Simulation summary

Q: What does r2SCAN give for the (100) surface of SrPtP (P21/c)?
A: The work function Φ is 1.20 eV.

Task: estimate the r2SCAN+rVV10 result for BaAuAs (P63/mmc).
Answer: density 8.39 g/cc, signed distance to the hull of all other phases (positive above) -154 meV atom⁻¹, E_coh per atom 4.11 eV per atom and DOS(EF) 0.03 per eV per atom

Q: What does r2SCAN+rVV10 give for Ba₂SSe₂ (#109)?
A: The signed distance to the hull of all other phases (positive above) is 26 meV atom⁻¹.

Task: estimate the r2SCAN result for F₇RbY₂ (#65).
Answer: ΔEf -4.19 eV per atom